DFT results

Formula; Space group; Case; Theory; Remark; Result
CdZnGa4O8; R3m; -; r2SCAN meta-GGA; doubtful; direction-averaged hole mass mh (harmonic mean) 1.518 m_e
K2TeBr4I2; I4/mmm; -; GGA-PBEsol; -; calculated Eg 1.39 eV
ScCu4In; F-43m, No. 216; uniaxial strain ε = +0.8% along [001]; PET-OMat-S (machine-learned potential); -; average volume per atom 14.8 Å3/atom
Pd3Cu; P4/mmm, No. 123; -; r2SCAN+SOC; -; average volume per atom 14.1 Å3/atom
MgHfZrAg; P4mm, No. 99; -; r2SCAN meta-GGA; -; average volume per atom 21.0 Å3/atom
HfZrS4; C2/m, No. 12; uniaxial strain ε = -3% along [010]; r2SCAN+D3(BJ); -; "strain energy Es 9.682 meV per atom; uniaxial stress (+ tensile, − compressive) -4.516 GPa"
La4BiSbO4; Cmmm; -; HISS; -; calculated Eg 0.00 eV
Pb4CdSTe4; R3m, No. 160; -; r2SCAN+rVV10; -; average volume per atom 31.1 Å3/atom
GaSb3N3As; P3m1; -; HSE06 hybrid DFT; doubtful: this method may have relaxed the cell to another structure than the given one; calculated Eg 0.72 eV
TiSnPtS6; P3m1; +1.8% shear strain between [1-100] and [11-20]; rVV10; doubtful: the cells may differ in a second way, such as a distortion that only some of them made, so their differences needn't come from the stated change; calculated minimum direct band gap 0.351 eV
InNiVBr6; P312, No. 149; -; HSE06 hybrid DFT; not the ground state; calculated Eg 0.00 eV
La3CuSnSe7; P63, No. 173; ε_biax = +1.2% in the (0001) plane; GGA-PBEsol; without LO-TO splitting; top zone-centre optical mode 258 cm^-1
InGa3P3Sb; P3m1, No. 156; at 1 GPa; PBE0; -; calculated Eg 0.97 eV
Sc3Ru2Si; P4/mmm; -; DFT-LDA; -; DOS within ~0.2 eV of EF 0.380 states/eV per atom
ScCu4Ga; F-43m; -; GGA-PBEsol; -; average volume per atom 13.4 Å3/atom
Ba2ZnSeO6; Fm-3m, No. 225; ε_biax = -1.2% in the (001) plane; GGA-PBEsol; without LO-TO splitting; top zone-centre optical mode 625 cm^-1
BaGa2PbO6; R-3; -; r2SCAN+rVV10; doubtful; direction-averaged hole mass mh (harmonic mean) 1.992 m_e
Cs2Na3LiP2; Pm, No. 6; -; PET-OMat-S (machine-learned potential); -; average volume per atom 31.0 Å3/atom
NaIrTe2; P-3m1, No. 164; -; HSE06 hybrid DFT; without LO-TO splitting; top zone-centre optical mode 192 cm^-1
HfNbN2; P-3m1, No. 164; superlattice period 2 + 2; r2SCAN meta-GGA; -; formation energy from the elements -1.56 eV per atom
SrCa4CdTe6; C2/m; -; AM05; -; calculated Eg 1.36 eV
InBiS2; C2/m, No. 12; -; SevenNet-l3i5 (machine-learned potential); -; formation energy from the elements -0.43 eV per atom
Hf3ZnAl3Si2; P-62m, No. 189; -; PET-OMat-S (machine-learned potential); -; lowest zone-center optical phonon frequency (negative if imaginary) 90.01 cm^-1
MgCd3S2Se2; R3m, No. 160; -; GGA-PBEsol; -; "C13 38.68 GPa; C33 87.60 GPa; C44 13.99 GPa; Poisson's ratio from the Hill-averaged bulk and shear moduli 0.364; vL (polycrystal) 4.043 km s⁻¹; polycrystalline shear wave velocity 1.867 km s⁻¹"
TiMnRhGe; F-43m, No. 216; ε_biax = -0.8% in the (001) plane; GGA-PBEsol; doubtful: the gap is so narrow that the bands may be crossed or inverted; calculated Eg 0.12 eV
In3GaAs4; P-4m2; +1.5% biaxial strain in the (110) plane; AM05; -; "strain energy Es 2.775 meV per atom; average in-plane stress (tensile positive) 1.139 GPa"
B5N3PAs; Imm2; -; GGA-PBEsol; -; "Hill-averaged shear modulus GH 214.4 GPa; Young's modulus (Voigt–Reuss–Hill average) 500.0 GPa; Poisson's ratio from the Hill-averaged bulk and shear moduli 0.166; hardness (Vickers, empirical estimate) 32.37 GPa; vL (polycrystal) 11.49 km s⁻¹"
CaCu2GeS4; I222, No. 23; -; HSE06 hybrid DFT; without LO-TO splitting; top zone-centre optical mode 401 cm^-1
Ir2Si; Fm-3m; -; r2SCAN meta-GGA; without LO-TO splitting; top zone-centre optical mode 386 cm^-1
YAlF6; Fm-3m, No. 225; ε_biax = -1.5% in the (001) plane; GGA-PBEsol; -; average volume per atom 15.3 Å3/atom
CaZnAsF; P4/nmm; -; GGA-PBEsol; -; electron effective mass 0.23 m_e
AuLiCu2; P4/mmm, No. 123; -; DFT-LDA; -; calculated Eg 0.00 eV